First-principles data

A neutral Zr monovacancy (V_Zr) in ZrTi2N in No. 65 (36-atom cell, μi = μi(pure element)) was studied in LDA (remark: doubtful: it includes the strain energy of another functional's geometry), where its formation energy E_f equals 4.79 eV.

the (11-20) BaNiGe2 surface in No. 166 (d_slab = 8.1 Å) was studied in LDA, where its D(E) averaged from about 0.2 eV below to about 0.2 eV above EF equals 0.664 states/eV per atom.

Within optB88-vdW, Cs incorporated on the K sublattice (Cs_K) in KNaCd2Sb2 in No. 164 (on 1 of 4 sublattice sites) (remark: doubtful: it includes the strain energy of another functional's geometry) is found to have a substitution energy E_sub of -0.08 eV.

Ca2MgIn3Zn8 in P-4m2 was studied in r²SCAN (remark: doubtful: the cell and its end members may not have kept one structure), where its CaMg2Zn4–CaIn2Zn4 mixing energy (I4/mmm endmembers as reference) equals -23.22 meV per atom.

Ca incorporated on the Mg sublattice (Ca_Mg) (site 2 of 2) in Mg2ScWO6 in No. 146 (on 1 of 8 sublattice sites) was studied in r2SCAN+D3(BJ)-ATM+SOC, where its D(E) averaged from about 0.4 eV below to about 0.4 eV above EF equals 0.469 states/eV per atom.

A neutral Ge monovacancy (V_Ge) in Sc4GeC2Bi in No. 187 (supercell size: 32 atoms) was studied in SOGGA, where its D(E) averaged from about 0.4 eV below to about 0.4 eV above EF equals 0.377 states/eV per atom.

Within r²SCAN, Sc4Os7Ge6 in No. 229 is found to have a D(E) averaged from about 0.4 eV below to about 0.4 eV above EF of 0.711 states/eV per atom.

Within BLYP, a neutral O monovacancy (V_O) (site 1 of 4) in La5Ir2O12 in No. 12 (38-atom cell, μi = μi(pure element)) (remark: doubtful: it includes the strain energy of another functional's geometry) is found to have a formation energy E_f of 3.12 eV.

Ba3Pd2Ga2 in No. 71 was studied in GGA-PBEsol, where its bulk modulus B equals 36 GPa.

the (1 1 0) Ta2RuNiSn2 surface in No. 122 (d_slab = 8.6 Å) was studied in TASK, where its VBM depth below vacuum equals 4.02 eV.

Within MACE-MPA-0 (machine-learned potential), PtNi4Cu4 in No. 139 is found to have a Hill-averaged shear modulus GH of 67.59 GPa, a Hill Young's modulus EH of 178.8 GPa, a c11 of 287.6 GPa, a c12 of 77.93 GPa, a c13 of 144.2 GPa and a c33 of 204.7 GPa.

Within HSE06, As incorporated on the O sublattice (As_O) in vanadium(IV) oxyfluoride in No. 14 (on 1 of 8 sublattice sites) is found to have a theoretical largest gap near EF of 0.625 eV, a theoretical energy gap between occupied and unoccupied states of 0.625 eV, a net magnetic moment of the simulation cell (spin only) of 11 Bohr magnetons and a maximum local spin moment of 1.984 Bohr magnetons.